First-principles data

Formula & Symmetry & Case & Method & Remark & Maximum zone-center phonon frequency (no LO-TO splitting) [cm⁻¹] \\
\hline
ZrAsBr & - & sheet, +2% biaxial strain in its plane & PBE & without LO-TO splitting & 246 \\
HfS2 & - & two-dimensional structure & MACE-MPA-0 (machine-learned potential) & without LO-TO splitting & 324 \\
ordered Hf0.5Zr0.5 & P-6m2 & +2% (0001) biaxial strain & SevenNet-l3i5 (machine-learned potential) & without LO-TO splitting & 118 \\
ZrPtS2Se2 & Pm & - & GFN1-xTB (tight binding) & doubtful: it relaxed to a cell whose proportions differ from the given one's by over 8%; without LO-TO splitting & 360 \\
Ca2AlTaO6 & I4/m & - & MACE-MPA-0 (machine-learned potential) & without LO-TO splitting & 832 \\
Ba2PbSnO6 & P4/mmm & - & PBE & without LO-TO splitting & 588 \\
InSn & Cmme & - & rev-vdW-DF2 & without LO-TO splitting & 84 \\
YScSi2O7 & C2 & +3.6% biaxial strain in the (001) plane, other dimensions held & PBEsol & without LO-TO splitting & 986 \\